Calculated properties

hybrid DFT (HSE06) run on Cr₃HfTi₂N₆ [#156] finished: N(E) within ~0.4 eV of EF = 0.190 states/eV per atom, spin polarisation near the Fermi level = -6.07 %, highest spin moment of any atom = 2.616 μB
DFT (r2SCAN) run on FeIr₂Zn [#123], Zn-site Cd, 1 in 8 finished: N(E) within ~0.4 eV of EF = 0.678 states/eV per atom, spin polarisation near the Fermi level = -0.11 %, net spin magnetic moment per cell = 0.158 μB, highest spin moment of any atom = 2.944 μB
DFT (r2SCAN) run on Ni₂CuAl₂ [#160], neutral Ni on the Cu site, 35-atom cell finished: N(E) within ~0.4 eV of EF = 0.549 states/eV per atom
rev-vdW-DF2 run on Hf₂NbTe₂ [#139], neutral Hf vacancy, 25-atom cell finished: N(E) within ~0.4 eV of EF = 0.608 states/eV per atom